First-principles data

PBEsol on r2SCAN+rVV10 geometries gives a wurtzite Al<sub>0.67</sub>Sc<sub>0.33</sub>N(0001) film sandwiched between two Al(111) electrodes under short-circuit boundary conditions (8 cation planes thick, ordered alloy with zigzag chains of the rarer cation, fcc Al strained to fit the film, abrupt single-domain model, with 1/3 N removed for each outermost cation at its top interface, polarized toward the top interface) (remark: the same calculation in HSE06 missed its lab check; an electrode reconstructed) a conduction-band offset from the electrode Fermi level (P away from the interface) of 0.64 eV, an electron Schottky barrier height with polarization pointing toward the interface of 0.31 eV, a depth of the valence-band maximum below the electrode Fermi level (P away from the interface) of 2.10 eV and a hole injection barrier at the electrode to which the polarization points of 2.43 eV.

r2SCAN-D4//ωB97X-D3(BJ) gives the product complex of the gas-phase ligand exchange Rh(C2H4)2(acac) + AlH3 → RhH(C2H4)2 + AlH2(acac) (singlet; acac: acetylacetonate) (remark: not checked against measurements) a 298 K enthalpy referenced to the isolated reactants of -261.8 kJ/mol.

DD-RSH-CAM predicts that the Au<sub>i</sub> defect in 2H-WSe<sub>2</sub> (remark: a lower state may be missing; a charge may not be stable; this method missed its lab check on levels) has a ZPL position for hole capture by a center of charge 0 of 1.10 eV, a reorganization energy for hole capture by the q = 0 defect of 0.08 eV, a peak emission energy E<sub>em</sub> for hole capture at charge 0 (if radiative) of 1.02 eV and a full width at half maximum of the emission band at 300 K for hole capture at charge 0 of 0.15 eV.

PBE0-D3(BJ)//ωB97X-D3(BJ) predicts that gas-phase CO⁺ formation via e⁻ + IrBr(CO) → IrBr + CO⁺ + 2e⁻ (remark: not checked against measurements) has a thermodynamic energy threshold E<sub>thr</sub> at 0 K of 16.75 eV.